Calculations on an adatom of O on free-standing monolayer arsenene (buckled honeycomb) with r2SCAN+rVV10 with spin–orbit coupling (remark: an unsure charge correction; such values missed their lab check) yield a (0/2-) level relative to the valence band maximum of 2.43 eV, a (0/2-) level's depth below the conduction band minimum of -0.64 eV and a (0/-2) charge transition level relative to the vacuum level of -3.11 eV.

With DD-RSH-CAM + a hydrogenic model with r2SCAN's band mass, we obtain for a H interstitial (H_i) in bixbyite In2O3 (remark: a lower state may be missing; the host's gap may be too wide; this method missed its lab check) a (+/0) level relative to the valence band maximum of 3.65 eV and a (+/0) level's depth below the conduction band minimum of 0.03 eV.

Calculations on a La dopant on a B site (La_B) in Al7BN8 (Cm, #8) (ordered phase of the alloy) with DD-RSH-CAM (remark: less sure for a partly filled d or f shell) yield a (2+/+) level relative to the valence band maximum of 0.37 eV and a (2+/+) level's depth below the conduction band minimum of 5.54 eV.

With HSE06, we obtain for a vanadium dopant on a Si site in β-Si3N4 (most favourable atomic arrangement for each defect charge) (remark: not checked against measurements) a (0/-) level relative to the valence band maximum of 2.72 eV, a dε(0/-1)/dP, referenced to the VBM of 18 meV/GPa and a linear pressure coefficient of E_CBM − ε(0/-1) of -4 meV/GPa.

With DD-RSH-CAM, we obtain for Na on Al's site in zinc-blende AlP (F-43m) a (+/0) level relative to the valence band maximum of 0.33 eV, a (+/0) level's depth below the conduction band minimum of 2.16 eV, a (0/-) level relative to the valence band maximum of 1.06 eV, a (0/-) level's depth below the conduction band minimum of 1.43 eV, a (-/2-) level relative to the valence band maximum of 1.31 eV and a (-/2-) level's depth below the conduction band minimum of 1.18 eV.

With r2SCAN, we obtain for an Ag interstitial (Ag_i) in baddeleyite-type HfO2 (total magnetic moment 1 μB for q = 0 and 0 μB for q = -1) (remark: one charge is never the lowest (negative U); this method missed its lab check) a (0/-) level relative to the valence band maximum of 3.78 eV and a (0/-) level's depth below the conduction band minimum of 0.81 eV.

With r2SCAN with HSE06 band edges + a hydrogenic model with r2SCAN's band mass, we obtain for a Cl dopant on an O site (Cl_O) in WO3 (P21/c, #14) (Wyckoff position 4e, coordinated by 2 W at 1.97 Å on average) (remark: the host's gap is unsure; this method missed its lab check) a (+/0) level relative to the valence band maximum of 3.09 eV and a (+/0) level's depth below the conduction band minimum of 0.01 eV.

With HSE06, we obtain for a B dopant on a Ge site (B_Ge) in alpha-GeTe (R3m, #160) (remark: spin-orbit coupling matters here, and is left out; a charge may not be stable; this method missed its lab check) a (0/-) level relative to the valence band maximum of 0.69 eV and a (0/-) level's depth below the conduction band minimum of 0.03 eV.

With rev-vdW-DF2, we obtain for the Fe adatom defect in free-standing monolayer WSe2 (2H phase) (remark: such values missed their lab check) a (+/0) level relative to the valence band maximum of 0.36 eV, a (+/0) level's depth below the conduction band minimum of 1.24 eV, a (+1/0) charge transition level relative to the vacuum level of -4.95 eV, a (0/-) level relative to the valence band maximum of 1.80 eV, a (0/-) level's depth below the conduction band minimum of -0.20 eV and a (0/-1) charge transition level relative to the vacuum level of -3.51 eV.

With DD-RSH-CAM, we obtain for an I dopant on a C site (I_C) in 3C-SiC (F-43m, #216) a (3+/2+) level relative to the valence band maximum of 1.45 eV, a (3+/2+) level's depth below the conduction band minimum of 0.99 eV, a (2+/+) level relative to the valence band maximum of 1.82 eV and a (2+/+) level's depth below the conduction band minimum of 0.62 eV.

Calculations on a N antisite on the Ga site (N_Ga) in GaN (net magnetization 0 μB (q = +2), 1 μB (q = +1), metastable geometry for q = +1) with HSE06 yield a (2+/+) level relative to the valence band maximum of 1.03 eV and a (2+/+) level's depth below the conduction band minimum of 2.19 eV.

Calculations on a pair made of a H interstitial and a Ga dopant on a Si site (H_i–Ga_Si) in alpha-quartz SiO2 (P3221, #154) (total magnetic moment 1 μB for q = +1 and 0 μB for q = 0) with HSE06 yield a (+/0) level relative to the valence band maximum of 0.23 eV and a (+/0) level's depth below the conduction band minimum of 7.59 eV.

With HSE06, we obtain for an As dopant on an Al site (As_Al) in AlSb (remark: spin-orbit coupling matters here, and is left out; a charge may not be stable) a (2+/+) level relative to the valence band maximum of 0.21 eV and a (2+/+) level's depth below the conduction band minimum of 1.54 eV.

Calculations on palladium interstitial embedded in the layer of an unsupported 2H-MoS2 monolayer with HSE06 (remark: the same atoms are lower as another defect; such values missed their lab check) yield a (0/-) level relative to the valence band maximum of 1.92 eV, a (0/-) level's depth below the conduction band minimum of 0.30 eV and a (0/-1) charge transition level relative to the vacuum level of -4.46 eV.

With DD-RSH-CAM + a hydrogenic model with r2SCAN's band mass, we obtain for a Si dopant on an Al site (Si_Al) in ordered In0.125Al0.875N (Cm, #8) (ordered compound, not a random alloy, Wyckoff site 4b, 4 × N at d_avg = 1.89 Å) (remark: this method missed its lab check) a (+/0) level relative to the valence band maximum of 5.17 eV and a (+/0) level's depth below the conduction band minimum of 0.05 eV.

With DD-RSH-CAM, we obtain for a B dopant on an Al site (B_Al) in ordered Sc0.125Al0.875N (Cm, #8) (ordered compound, not a random alloy, Wyckoff site 4b, 4 × N at d_avg = 1.89 Å) a (0/-) level relative to the valence band maximum of 5.84 eV and a (0/-) level's depth below the conduction band minimum of 0.17 eV.

Calculations on interstitial Ta in monoclinic ZrO2 (P21/c) with r2SCAN with HSE06 band edges (remark: a lower state may be missing; spin-orbit coupling matters here, and is left out; less sure for a partly filled d or f shell; the host's gap may be too narrow) yield a (3+/2+) level relative to the valence band maximum of 3.31 eV, a (3+/2+) level's depth below the conduction band minimum of 1.90 eV, a (2+/+) level relative to the valence band maximum of 4.00 eV and a (2+/+) level's depth below the conduction band minimum of 1.21 eV.

Calculations on a Ti dopant on a B site (Ti_B) in BN (F-43m, #216) with r2SCAN with HSE06 band edges (remark: less sure for a partly filled d or f shell; the host's gap may be too narrow; this method missed its lab check) yield a (+/0) level relative to the valence band maximum of 3.65 eV, a (+/0) level's depth below the conduction band minimum of 2.14 eV, a (0/-) level relative to the valence band maximum of 5.56 eV and a (0/-) level's depth below the conduction band minimum of 0.23 eV.

With G0W0 from r2SCAN + r2SCAN relaxation energies, we obtain for an As dopant on an Al site (As_Al) in AlN (remark: the host's gap may be too narrow; not converged with the cell's size; not checked against measurements) a (2+/0) level relative to the valence band maximum of 3.54 eV.

With DD-RSH-CAM, we obtain for a Cl dopant on a Sb site (Cl_Sb) in GaSb (remark: an unsure finite-size correction; spin-orbit coupling matters here, and is left out) a (2+/0) level relative to the valence band maximum of 0.39 eV and a (2+/0) level's depth below the conduction band minimum of 0.62 eV.

Calculations on interstitial Rh in diamond cubic Si (Fd-3m) (net spin 1 μB at charge 0 and 0 μB at charge -1) with HSE06 yield a (0/-) level relative to the valence band maximum of 0.58 eV and a (0/-) level's depth below the conduction band minimum of 0.56 eV.

With r2SCAN with HSE06 band edges, we obtain for Ru on Nb's site in ferroelectric LiNbO3 (R3c) (remark: less sure for a partly filled d or f shell; the host's gap is unsure) a (2-/3-) level relative to the valence band maximum of 3.91 eV and a (2-/3-) level's depth below the conduction band minimum of 1.12 eV.

With DD-RSH-CAM + a hydrogenic model with r2SCAN's band mass, we obtain for an I dopant on a Te site (I_Te) in rhombohedral Sb2Te3 (6c site, 3-fold coordinated by antimony, average site–Sb distance 3.00 Å) (remark: an unsure finite-size correction; spin-orbit coupling matters here, and is left out; this method missed its lab check) a (+/0) level relative to the valence band maximum of 0.28 eV and a (+/0) level's depth below the conduction band minimum of 0.00 eV.

Calculations on a vacancy of S in free-standing monolayer 1T-ZrS2 with rev-vdW-DF2 (remark: a shallow level, mostly set by the cell's size; depends on the cell's size; such values missed their lab check) yield a (2+/+) level relative to the valence band maximum of 0.63 eV, a (2+/+) level's depth below the conduction band minimum of 0.51 eV, a (+2/+1) charge transition level relative to the vacuum level of -5.96 eV, a (+/0) level relative to the valence band maximum of 0.94 eV, a (+/0) level's depth below the conduction band minimum of 0.20 eV and a (+1/0) charge transition level relative to the vacuum level of -5.65 eV.

Calculations on C at the Se site of monolayer GeSe in its puckered, phosphorene-type phase (free-standing) with dielectric-dependent range-separated hybrid r2SCAN (remark: a charge is only barely stable; such values missed their lab check) yield a (+/0) level relative to the valence band maximum of 0.09 eV, a (+/0) level's depth below the conduction band minimum of 2.57 eV and a (+1/0) charge transition level relative to the vacuum level of -5.43 eV.

With HSE06 on r2SCAN geometries, we obtain for amorphous SiOCN with 11% H and one added Li atom (lowest-energy site per supercell, averaged over supercells) (remark: not checked against measurements; the glass is a bond-switching model; charge or spin leaves the guest in some cells) a (+/0) level relative to the valence band maximum of 4.38 eV.

With DD-RSH-CAM, we obtain for a Zn interstitial (Zn_i) in B4C (Cm, #8) (remark: a lower state may be missing; this method missed its lab check) a (2+/0) level relative to the valence band maximum of 2.34 eV, a (2+/0) level's depth below the conduction band minimum of 1.67 eV, a (0/2-) level relative to the valence band maximum of 3.23 eV and a (0/2-) level's depth below the conduction band minimum of 0.78 eV.

Calculations on an adatom of Mo on free-standing monolayer 2H-MoTe2 with rev-vdW-DF2 (remark: the same atoms are lower as another defect; its spin or shape changed in this method; such values missed their lab check) yield a (0/-) level relative to the valence band maximum of 1.33 eV, a (0/-) level's depth below the conduction band minimum of -0.23 eV and a (0/-1) charge transition level relative to the vacuum level of -3.75 eV.

With HSE06, we obtain for interstitial O in amorphous In-Ga-Zn oxide (In:Ga:Zn = 4:2:3) (at a site where it rests at charge 0 as a peroxide ion, with O bonded to In at 2.12 Å, In at 2.20 Å, In at 2.55 Å, and O bonded to Zn at 1.94 Å, In at 2.18 Å, Ga at 2.23 Å) (remark: a learned potential made the glass; not checked against measurements, and a related check on crystals missed; one site in one model; includes a lasting rearrangement of the glass) a (0/2-) level relative to the valence band maximum of 1.54 eV.

With dielectric-dependent range-separated hybrid r2SCAN, we obtain for Zn at the Sn site of monolayer SnS in its puckered, phosphorene-type phase (free-standing) (remark: depends on the cell's size; the defect holds the carrier little better than the perfect sheet does; one charge is never the lowest in HSE06 (negative U); such values missed their lab check) a (+/0) level relative to the valence band maximum of 0.28 eV, a (+/0) level's depth below the conduction band minimum of 2.80 eV and a (+1/0) charge transition level relative to the vacuum level of -5.39 eV.

With HSE06 + a hydrogenic model with r2SCAN's band mass, we obtain for a Te dopant on an As site (Te_As) in InAs (remark: spin-orbit coupling matters here, and is left out; this method missed its lab check) a (+/0) level relative to the valence band maximum of 0.43 eV and a (+/0) level's depth below the conduction band minimum of 0.00 eV.

Calculations on a Ta dopant on an Al site (Ta_Al) in α-AlF3 (R-3c, #167) with r2SCAN with HSE06 band edges (remark: spin-orbit coupling matters here, and is left out; less sure for a partly filled d or f shell; an unsure finite-size correction; the host's gap may be too narrow) yield a (2+/+) level relative to the valence band maximum of 4.74 eV, a (2+/+) level's depth below the conduction band minimum of 5.78 eV, a (-/2-) level relative to the valence band maximum of 10.13 eV and a (-/2-) level's depth below the conduction band minimum of 0.38 eV.